## pristine α-MoO₃(010), ligand transfer O* + SOF2 → O-SOF* + F*, which hands F to a top Mo atom (originally bonded to 6 O), 1.29 nm² cell
r²SCAN+rVV10 results
remark: the slab may be too thin
Bader charge on the reacting Mo atom in the transition state: 2.86 e
Bader charge on the reacting O atom in the transition state: -0.83 e
Bader charge on the reacting S atom in the transition state: 2.41 e
Bader charge on the reacting F atom in the transition state: -0.65 e